gas-phase reaction Ru(tBu-amd)2(CO)2 + NH3 → Ru(NH2)(tBu-amd)(CO)2 + HtBu-amd, tBu-amd: N,N'-di-tert-butylacetamidinato
functional: PBE0-D3(BJ)
imaginary frequency of the transition state (absolute value): 802 cm^-1
internuclear distance of the partially broken N-H bond in the activated complex: 1.247 Å
internuclear distance of the partially broken Ru-N bond in the activated complex: 3.206 Å
N-H distance of the forming bond at the TS: 1.268 Å
Ru-N distance of the forming bond at the TS: 2.114 Å

gas-phase reaction V(OtBu)4 + H2O → V(OH)(OtBu)3 + tBuOH
functional: PBE0-D3(BJ)
imaginary frequency of the transition state (absolute value): 439 cm^-1
internuclear distance of the partially broken O-H bond in the activated complex: 1.318 Å
internuclear distance of the partially broken V-O bond in the activated complex: 2.050 Å
O-H distance of the forming bond at the TS: 1.102 Å
V-O distance of the forming bond at the TS: 2.066 Å

gas-phase reaction RuF3 + SiH4 → RuHF2 + SiH3F
functional: PBE0-D3(BJ)
imaginary frequency of the transition state (absolute value): 265 cm^-1
internuclear distance of the partially broken Si-H bond in the activated complex: 1.770 Å
internuclear distance of the partially broken Ru-F bond in the activated complex: 2.027 Å
Ru-H distance of the forming bond at the TS: 1.703 Å
F-Si distance of the forming bond at the TS: 1.827 Å

the gas-phase reaction SnCl3(NiPr2) → SnHCl3 + iPrN=CMe2
functional: PBE0-D3(BJ)
imaginary frequency of the transition state (absolute value): 919 cm^-1
internuclear distance of the partially broken C-H bond in the activated complex: 1.714 Å
internuclear distance of the partially broken Sn-N bond in the activated complex: 2.126 Å
Sn-H distance of the forming bond at the TS: 1.896 Å

gas-phase reaction BMe2(nBu) → BHMe2 + C4H8, C4H8: 1-butene
functional: PBE0-D3(BJ)
imaginary frequency of the transition state (absolute value): 78 cm^-1
internuclear distance of the partially broken C-H bond in the activated complex: 2.200 Å
internuclear distance of the partially broken B-C bond in the activated complex: 2.117 Å
B-H distance of the forming bond at the TS: 1.214 Å

the gas-phase reaction Zr(OiPr)4 + HF → ZrF(OiPr)3 + iPrOH
functional: PBE0-D3(BJ)
imaginary frequency of the transition state (absolute value): 162 cm^-1
internuclear distance of the partially broken F-H bond in the activated complex: 1.066 Å
internuclear distance of the partially broken Zr-O bond in the activated complex: 2.090 Å
O-H distance of the forming bond at the TS: 1.293 Å
Zr-F distance of the forming bond at the TS: 2.398 Å

the gas-phase reaction HfCl3(OiPr) → HfHCl3 + Me2CO
functional: ωB97M-V
imaginary frequency of the transition state (absolute value): 109 cm^-1
internuclear distance of the partially broken C-H bond in the activated complex: 2.117 Å
internuclear distance of the partially broken Hf-O bond in the activated complex: 2.170 Å
Hf-H distance of the forming bond at the TS: 1.861 Å

gas-phase reaction Ti(NEtMe)4 + NH3 → Ti(NH2)(NEtMe)3 + HNEtMe
functional: PBE0-D3(BJ)
imaginary frequency of the transition state (absolute value): 1191 cm^-1
internuclear distance of the partially broken N-H bond in the activated complex: 1.272 Å
internuclear distance of the partially broken Ti-N bond in the activated complex: 2.214 Å
N-H distance of the forming bond at the TS: 1.293 Å
Ti-N distance of the forming bond at the TS: 2.252 Å

gas-phase reaction Ru(EtCp)Me(CO)2 + NH3 → RuMe(NH2)(CO)2 + EtCpH
functional: PBE0-D3(BJ)
imaginary frequency of the transition state (absolute value): 298 cm^-1
internuclear distance of the partially broken N-H bond in the activated complex: 1.677 Å
internuclear distance of the partially broken Ru-C bond in the activated complex: 3.147 Å
C-H distance of the forming bond at the TS: 1.171 Å
Ru-N distance of the forming bond at the TS: 2.081 Å

gas-phase reaction WO2Cl2 + H2 → WO2HCl + HCl
functional: PBE0-D3(BJ)
imaginary frequency of the transition state (absolute value): 358 cm^-1
d(H-H) of the breaking bond in the transition state: 1.180 Å
internuclear distance of the partially broken W-Cl bond in the activated complex: 2.681 Å
Cl-H distance of the forming bond at the TS: 1.423 Å
W-H distance of the forming bond at the TS: 1.796 Å

gas-phase reaction SiH3(NiPr2) + NH3 → SiH3(NH2) + HNiPr2
functional: PBE0-D3(BJ)
imaginary frequency of the transition state (absolute value): 1260 cm^-1
internuclear distance of the partially broken N-H bond in the activated complex: 1.335 Å
internuclear distance of the partially broken Si-N bond in the activated complex: 1.894 Å
N-H distance of the forming bond at the TS: 1.242 Å
Si-N distance of the forming bond at the TS: 2.052 Å

gas-phase reaction Co(MeCp)(chd) + NH3 → Co(NH2)(chd) + MeCpH, chd: 1,3-cyclohexadiene
functional: PBE0-D3(BJ)
imaginary frequency of the transition state (absolute value): 418 cm^-1
internuclear distance of the partially broken N-H bond in the activated complex: 1.651 Å
internuclear distance of the partially broken Co-C bond in the activated complex: 3.043 Å
C-H distance of the forming bond at the TS: 1.193 Å
Co-N distance of the forming bond at the TS: 1.899 Å